Calculated properties

We ran DFT (PBEsol) on Au$_{4}$Pt$_{2}$Rh$_{3}$ (Fmm2) and found that its bulk modulus is 223 GPa.
When Co$_{4}$N (Pm$\bar{3}$m) (-3% biaxial strain in the (111) plane) is calculated with DFT (r2SCAN), the net moment is 1.3 μB per atom.
When AsS$_{3}$Zn (C2/m) (+0.5% biaxial strain in the (001) plane) is calculated with HSE06+D3, the volume is 21 Å³ per atom.
When In$_{2}$N$_{3}$Sc (P$\bar{3}$m1) (-1% biaxial strain in the (0001) plane) is calculated with SOGGA, the volume is 12 Å³ per atom.
We ran DFT (PBEsol) on cubic antiperovskite BiCa$_{3}$N and found that its bulk modulus is 59 GPa.
When Li2MgZnAs2 (P-4m2) is calculated with DFT (r2SCAN), the hole mass (harmonic mean over directions) is 0.350 m_e.
When Ag$_{7}$In (Fm$\bar{3}$m) is calculated with DFT (r2SCAN), the electron-phonon coupling constant λ is 0.201 and the electrons' mean free path at 300 K is 28.61 nm.
We ran PET-OMat-S (machine-learned potential) on KO$_{4}$Rb$_{2}$Tc (I$\bar{4}$) and found that its volume is 21 Å³ per atom.
We ran vdW-DF2 on Mo2WRu3Ni6 (C2/m) (-1.2% biaxial strain in the (001) plane) and found that its volume is 13 Å³ per atom.
When Mn$_{2}$Sb$_{2}$Sr (P$\bar{3}$m1) (-2% biaxial strain in the (0001) plane) is calculated with hybrid DFT (HSE06) (remark: not the ground state; doubtful: it relaxed to a cell whose proportions differ from the given one's by over 8%), the density of states within about 0.2 eV of the Fermi level is 0.048 states/eV per atom, the spin polarisation near the Fermi level is -47.61 %, the largest spin moment on one atom is 4.668 μB, the energy relative to the unstrained cell is 7.221 meV/atom and the mean in-plane stress, positive in tension is -2.035 GPa.
When CdCl$_{6}$RbTl (P312) is calculated with DFT (PBEsol), the calculated smallest direct gap is 2.447 eV.
When AgCs$_{3}$Rb$_{2}$Sb$_{2}$ (R$\bar{3}$m) is calculated with DFT (PBEsol), the bulk modulus is 15 GPa.